Calculated properties

amorphous Ga-Zn-O with Ga:Zn = 1:5, O atom (bonded to 2 Ga and 1 Zn at 1.83 to 2.01 Å), melt-quench model no. 4, without defects
functional: LAK on r²SCAN geometries
remark: such values missed their lab check; a learned potential made the glass
¹⁷O quadrupole coupling C_Q (eQV_zz/h): 4.63 MHz

amorphous In-Zn oxide (In:Zn = 2:1), O atom (bonded to 3 In; 2.58 Å from the defect) at an O vacancy holding one H (charge +1; as H on metal; the missing O was bonded to 4 In; nearest metals In at 1.9 Å, In at 2.1 Å, In at 2.4 Å, In at 2.6 Å and In at 3.3 Å)
functional: LAK on r²SCAN geometries
remark: such values missed their lab check; a learned potential made the glass
¹⁷O quadrupole coupling C_Q (eQV_zz/h): 4.06 MHz

a-InGaZnO (In:Ga:Zn = 4:1:1), O atom (bonded to 4 In; 3.39 Å from the defect) at an O vacancy (charge +2; the missing O was bonded to 4 In; nearest metals In at 2.0 Å, In at 2.6 Å, In at 2.6 Å, In at 2.7 Å and In at 3.6 Å)
functional: HSE06 on r²SCAN geometries
remark: such values missed their lab check; a learned potential made the glass; includes a lasting rearrangement of the glass
¹⁷O quadrupole coupling C_Q (eQV_zz/h): -2.38 MHz

low-density a-InGaZnO₄ (ρ = 5.24 g/cm³), O atom (bonded to 3 In and 1 Zn; 2.78 Å from the defect) at interstitial H (charge +1; as a hydroxyl; nearest metals Ga at 2.4 Å, Ga at 2.6 Å, In at 2.8 Å, In at 3.1 Å and Zn at 3.3 Å)
functional: HSE06 on r²SCAN geometries
remark: such values missed their lab check; a learned potential made the glass; includes a lasting rearrangement of the glass; the sign means little, as η is near 1
¹⁷O quadrupole coupling C_Q (eQV_zz/h): 2.97 MHz

amorphous In-Ga-Zn oxide (In:Ga:Zn = 2:1:2), O atom (bonded to 3 In and 1 Zn; 3.03 Å from the defect) at interstitial H (charge -1; as a hydroxyl; nearest metals Zn at 2.6 Å, Zn at 2.7 Å, In at 2.7 Å, Ga at 3.0 Å and Zn at 3.2 Å)
functional: LAK on r²SCAN geometries
remark: such values missed their lab check; a learned potential made the glass; it may ionize in a larger cell; metals trap two of the electrons, and in HSE06 such forms are almost never as stable as charge +1; includes a lasting rearrangement of the glass
¹⁷O quadrupole coupling C_Q (eQV_zz/h): 4.01 MHz

amorphous Ga-Zn-O with Ga:Zn = 5:1, O atom (bonded to 2 Ga and 1 Zn; 3.51 Å from the defect) at an O vacancy (charge +2; the missing O was bonded to 2 Ga and 1 Zn; nearest metals Ga at 1.8 Å, Zn at 2.4 Å, Ga at 2.5 Å, Ga at 3.2 Å and Ga at 3.5 Å)
functional: LAK on r²SCAN geometries
remark: such values missed their lab check; a learned potential made the glass
¹⁷O quadrupole coupling C_Q (eQV_zz/h): -5.49 MHz

a-InGaZnO (In:Ga:Zn = 2:3:1), O atom (bonded to 2 In and 1 Ga; 2.33 Å from the defect) at interstitial H (charge +1; as a hydroxyl; nearest metals Ga at 2.5 Å, In at 2.6 Å, In at 2.8 Å, In at 2.8 Å and In at 3.1 Å)
functional: HSE06 on r²SCAN geometries
remark: such values missed their lab check; a learned potential made the glass
¹⁷O quadrupole coupling C_Q (eQV_zz/h): 5.29 MHz

a-InGaZnO (In:Ga:Zn = 1:4:1), O atom (of a hydroxyl; neighbours Ga at 1.85 Å (which has 4 O), Ga at 1.87 Å (5 O); H at 1.062 Å; 1.06 Å from the defect) at interstitial H (charge -1; as a hydroxyl; nearest metals Ga at 2.3 Å, Ga at 2.5 Å, Ga at 2.5 Å, Ga at 2.9 Å and In at 3.3 Å)
functional: HSE06 on r²SCAN geometries
remark: such values missed their lab check; a learned potential made the glass; metals trap two of the electrons, and in HSE06 such forms are almost never as stable as charge +1; includes a lasting rearrangement of the glass
¹⁷O quadrupole coupling C_Q (eQV_zz/h): 5.33 MHz
electric field gradient asymmetry parameter: 0.10

amorphous In-Ga oxide (In:Ga = 1:5), O atom (bonded to 1 In and 2 Ga; 2.91 Å from the defect) (the higher in coupling of 2 such) at an O vacancy (charge +2; the missing O was bonded to 1 In and 2 Ga; nearest metals In at 1.9 Å, Ga at 2.0 Å, Ga at 2.6 Å, Ga at 2.7 Å and In at 3.3 Å)
functional: r2SCAN
remark: such values missed their lab check; a learned potential made the glass; includes a lasting rearrangement of the glass
¹⁷O quadrupole coupling C_Q (eQV_zz/h): 5.20 MHz
electric field gradient asymmetry parameter: 0.45

a-InGaZnO (In:Ga:Zn = 3:2:1), O atom (bonded to 1 In and 2 Ga; 2.56 Å from the defect) at an O vacancy (charge +2; the missing O was bonded to 1 In, 1 Ga and 2 Zn; nearest metals In at 2.2 Å, Zn at 2.3 Å, Ga at 2.5 Å, Zn at 2.6 Å and In at 3.6 Å)
functional: r2SCAN
remark: such values missed their lab check; a learned potential made the glass; includes a lasting rearrangement of the glass
¹⁷O quadrupole coupling C_Q (eQV_zz/h): -4.68 MHz
electric field gradient asymmetry parameter: 0.87

amorphous In-Ga-Zn oxide (In:Ga:Zn = 5:1:3), O atom (bonded to 3 In and 1 Zn; to 4 In and 1 Zn without the defect; 3.55 Å from the defect) at interstitial H (charge +1; as a hydroxyl; nearest metals In at 2.6 Å, In at 2.6 Å, In at 2.7 Å, In at 2.7 Å and In at 2.8 Å)
functional: HSE06 on r²SCAN geometries
remark: such values missed their lab check; a learned potential made the glass
¹⁷O quadrupole coupling C_Q (eQV_zz/h): 3.15 MHz

amorphous In-Zn-O with In:Zn = 5:1, O atom (bonded to 3 In and 1 Zn at 2.14 to 2.44 Å), melt-quench model no. 4, without defects
functional: r²SCAN with semicore states
remark: such values missed their lab check; a learned potential made the glass
¹⁷O quadrupole coupling C_Q (eQV_zz/h): 3.56 MHz

amorphous In-Zn oxide (In:Zn = 1:5), O atom (bonded to 1 In and 3 Zn at 2.00 to 2.24 Å), defect-free, quenched sample 5
functional: r²SCAN with semicore states
remark: such values missed their lab check; a learned potential made the glass
¹⁷O quadrupole coupling C_Q (eQV_zz/h): -3.88 MHz

a-InGaZnO (In:Ga:Zn = 2:1:1), O atom (bonded to 3 In and 1 Zn at 2.05 to 2.23 Å), melt-quench model no. 8, without defects
functional: r²SCAN with semicore states
remark: such values missed their lab check; a learned potential made the glass
¹⁷O quadrupole coupling C_Q (eQV_zz/h): -2.06 MHz

amorphous In-Ga-Zn oxide (In:Ga:Zn = 2:1:3), O atom (neighbours Ga at 1.91 Å (which has 4 O), Zn at 2.10 Å (4 O), Zn at 2.17 Å (4 O), In at 2.26 Å (5 O); 2.95 Å from the defect) at interstitial H (charge -1; as H on metal; nearest metals Zn at 1.7 Å, Zn at 1.8 Å, Zn at 1.9 Å, Ga at 3.5 Å and In at 3.5 Å)
functional: LAK on r²SCAN geometries
remark: such values missed their lab check; a learned potential made the glass; usually not the lowest form at this charge; includes a lasting rearrangement of the glass; the sign means little, as η is near 1
¹⁷O quadrupole coupling C_Q (eQV_zz/h): -3.35 MHz
electric field gradient asymmetry parameter: 0.84

a-InGaZnO (In:Ga:Zn = 3:1:1), O atom (bonded to 2 In, 1 Ga and 1 Zn at 1.92 to 2.22 Å), melt-quench model no. 8, without defects
functional: LAK on r²SCAN geometries
remark: such values missed their lab check; a learned potential made the glass
¹⁷O quadrupole coupling C_Q (eQV_zz/h): 2.90 MHz